{"compound": "Ta4MoFe", "space_group": "P4/mmm, no. 123", "system": "(102) face", "method": "r²SCAN", "work function [eV]": 4.20}
{"compound": "PtTiS4", "space_group": "P3m1, no. 156", "system": "(10-13) face", "method": "r²SCAN+rVV10", "surface energy [J/m2]": 0.81}
{"compound": "NaBeP", "space_group": "P63/mmc", "method": "r²SCAN+rVV10", "net magnetization [Bohr magnetons per atom]": 0.00}
{"compound": "ZrMoO4", "space_group": "I41/amd", "system": "neutral O vacancy, O-rich", "method": "r²SCAN+U", "formation enthalpy [eV]": 4.23}
{"compound": "Ni8Si", "space_group": "I4/mmm, no. 139", "method": "r²SCAN", "density [g/cm^3]": 8.77, "E_compound − E_competing phases [meV per atom]": 27, "cohesive energy (E_coh) [eV atom⁻¹]": 4.82, "Fermi-level density of states [per eV per atom]": 0.82}
{"compound": "SrCa3GeSi", "space_group": "Pmn21", "method": "HSE06", "formation energy from the elements [eV atom⁻¹]": -0.56}
{"compound": "Ag5Ir3Te6", "space_group": "Cmcm, no. 63", "method": "r²SCAN", "net magnetization [Bohr magnetons per atom]": 0.00}
{"compound": "K2TiN2", "space_group": "Ibam, no. 72", "method": "QSGW with the vertex", "bandgap E_g (QSGW + vertex) [eV]": 3.59, "E_g^dir (QSGW + vertex) [eV]": 3.59}
{"compound": "TbNi3B2", "space_group": "P6/mmm", "method": "r²SCAN", "density [g/cm^3]": 8.93, "E_compound − E_competing phases [meV per atom]": 75, "Fermi-level density of states [per eV per atom]": 0.61}
{"compound": "Cs4MgS3", "space_group": "P2_1, no. 4", "method": "r²SCAN+rVV10", "formation energy from the elements [eV atom⁻¹]": -1.40}
{"compound": "griceite (lithium fluoride)", "system": "gap: HSE06, wavelength: 589, thickness: 500", "method": "r²SCAN+rVV10 with independent particles and HSE06's gap, at long wavelengths", "zero-frequency IPA refractive index n(0)": 1.39, "static birefringence Δn (IPA)": 0.000, "measured": "refractive index 1.392 (single crystal, average index)"}
{"compound": "Rb2SnF4", "space_group": "Pnma, no. 62", "method": "HSE06", "calculated energy band gap [eV]": 2.87}